DFT results

Q: What does r²SCAN give for Sc3Ru3As2P (space group P-62m)?
A: The Ru quadrupolar coupling constant CQ (absolute value) is 10.2 MHz, the maximum ruthenium nuclear quadrupole resonance (NQR) frequency is 3.06 MHz, the principal component of the electric field gradient at the arsenic site is -9.86 ×10²¹ V/m², the EFG asymmetry parameter η at the As site is 0.00, the As quadrupolar coupling constant CQ (absolute value) is 74.1 MHz and the maximum arsenic nuclear quadrupole resonance (NQR) frequency is 37.1 MHz.

Task: estimate the r2SCAN+rVV10 result for GeS (space group R3m).
Answer: S quadrupolar coupling constant CQ (absolute value) 3.64 MHz and maximum sulfur nuclear quadrupole resonance (NQR) frequency 1.82 MHz

Task: estimate the r2SCAN+rVV10 result for C12H18MoN6O3 (space group R-3).
Answer: O quadrupolar coupling constant CQ (absolute value) 1.72 MHz and maximum oxygen nuclear quadrupole resonance (NQR) frequency 0.510 MHz

Task: estimate the r²SCAN result for SrMg2PtGe (space group I4mm).
Answer: Mg quadrupolar coupling constant CQ (absolute value) 4.31 MHz, maximum magnesium nuclear quadrupole resonance (NQR) frequency 1.23 MHz, principal component of the electric field gradient at the germanium site 4.42 ×10²¹ V/m², EFG asymmetry parameter η at the Ge site 0.00, Ge quadrupolar coupling constant CQ (absolute value) 21.0 MHz and maximum germanium nuclear quadrupole resonance (NQR) frequency 3.49 MHz

Q: What does r2SCAN+U give for CePaMoO6 (space group P-31c)?
A: The O quadrupolar coupling constant CQ (absolute value) is 2.10 MHz and the maximum oxygen nuclear quadrupole resonance (NQR) frequency is 0.595 MHz.

Task: estimate the r²SCAN result for La2Co2Ag (space group Cmmm).
Answer: Co quadrupolar coupling constant CQ (absolute value) 29.5 MHz, maximum cobalt nuclear quadrupole resonance (NQR) frequency 6.16 MHz, principal component of the electric field gradient at the silver site -11.6 ×10²¹ V/m² and EFG asymmetry parameter η at the Ag site 0.13

Q: What does r²SCAN give for Ti2NbN3 (space group Immm)?
A: The Nb quadrupolar coupling constant CQ (absolute value) is 27.1 MHz and the maximum niobium nuclear quadrupole resonance (NQR) frequency is 4.48 MHz.

Q: What does r²SCAN give for LaNi2Ge (space group Pmma)?
A: The Ge quadrupolar coupling constant CQ (absolute value) is 14.9 MHz and the maximum germanium nuclear quadrupole resonance (NQR) frequency is 2.48 MHz.

Task: estimate the r2SCAN+rVV10 result for CsSc2Cl7 (space group P21/m).
Answer: Sc quadrupolar coupling constant CQ (absolute value) 13.8 MHz and maximum scandium nuclear quadrupole resonance (NQR) frequency 2.92 MHz

Task: estimate the r²SCAN result for Pt9ZnGa2 (space group P4/mmm).
Answer: Ga quadrupolar coupling constant CQ (absolute value) 0.335 MHz and maximum gallium nuclear quadrupole resonance (NQR) frequency 0.167 MHz

Q: What does r²SCAN give for Sc2InP (space group R-3m)?
A: The In quadrupolar coupling constant CQ (absolute value) is 501 MHz, the maximum indium nuclear quadrupole resonance (NQR) frequency is 83.5 MHz, the principal component of the electric field gradient at the phosphorus site is 0.53 ×10²¹ V/m² and the EFG asymmetry parameter η at the P site is 0.00.

Task: estimate the r2SCAN+rVV10 result for Cs2ZrP2 (space group Ibam).
Answer: Zr quadrupolar coupling constant CQ (absolute value) 50.0 MHz, maximum zirconium nuclear quadrupole resonance (NQR) frequency 15.0 MHz, principal component of the electric field gradient at the phosphorus site 4.16 ×10²¹ V/m² and EFG asymmetry parameter η at the P site 0.30